BiNbSn (Fddd, No. 70) by r2SCAN meta-GGA -> formation energy per atom -0.1 eV atom⁻¹
Al4Cr2Zr (I4/mmm, No. 139) by r2SCAN meta-GGA -> fraction of incident sunlight absorbed by an opaque specimen 48 %, visible light transmission (VLT) through a 10 nm film 25 %, width of the hyperbolic frequency range 0.00 eV, average interband contribution to Im(ε) in the 800–2500 nm range 33
NiPd2Ta (I4/mmm, No. 139) by r2SCAN meta-GGA -> orbital-resolved DOS at EF for Ta 5d (eV⁻¹ per Ta atom) 0.54, orbital-resolved DOS at EF for Ni 3d (eV⁻¹ per Ni atom) 0.43, orbital-resolved DOS at EF for Pd 4d (eV⁻¹ per Pd atom) 0.094
Ca2Cs3F9Na (P-3m1, No. 164) by r2SCAN meta-GGA -> magnetic moment per atom 0.1 Bohr magnetons per atom
AgF3Zn (Cmcm, No. 63) by HSE06 hybrid DFT -> computed energy gap 3.5 eV
ScY6Zn2 (C2/m, No. 12) by r2SCAN meta-GGA -> electric field gradient Vzz at Sc -1.35 ×10²¹ V/m², asymmetry parameter η of the Sc EFG tensor 0.58, magnitude of e²qQ/h at the Sc site 7.19 MHz, highest NQR transition frequency for Sc 1.49 MHz, electric field gradient Vzz at Zn -0.77 ×10²¹ V/m², asymmetry parameter η of the Zn EFG tensor 1
As2CaPd5 (Immm, No. 71) by r2SCAN meta-GGA -> orbital-resolved DOS at EF for Ca 3d (eV⁻¹ per Ca atom) 0.33, orbital-resolved DOS at EF for Pd 4d (eV⁻¹ per Pd atom) 0.52, orbital-resolved DOS at EF for As 4s (eV⁻¹ per As atom) 0.030, orbital-resolved DOS at EF for As 4p (eV⁻¹ per As atom) 0.76
Ti3Nb3Sb2 (R32) by r2SCAN meta-GGA -> elastic stiffness constant C11 210 GPa, elastic stiffness constant C12 123 GPa, elastic stiffness constant C13 123 GPa, elastic stiffness constant C33 212 GPa, elastic stiffness constant C44 61.4 GPa, elastic stiffness constant C14 16.6 GPa
LiSrPaSe4 (Imma) by r2SCAN+rVV10 -> cell volume per atom 27 Å^3/atom
Cs2CeSe2Cl2 (I4/mmm) by r2SCAN+rVV10 -> cell volume per atom 38 Å^3/atom
LaMnSi2 (Cmcm, No. 63) by r2SCAN meta-GGA -> magnitude of e²qQ/h at the Mn site 8.43 MHz, highest NQR transition frequency for Mn 2.52 MHz
C20H31N8O11V3Zn2 (P1, No. 1) by r2SCAN+rVV10 shifted to the HSE06 gap -> photon energy at which the direct absorption coefficient reaches 1 μm⁻¹ 4.15 eV, computed onset–gap separation (E_onset − E_gap) 0.70 eV, photon energy at which the direct absorption coefficient reaches 10 μm⁻¹ 4.72 eV, direct optical absorption coefficient α at λ = 589 nm 0.00 per μm, theoretical maximum power conversion efficiency of a 0.5 μm thick solar cell from direct absorption 0.2 %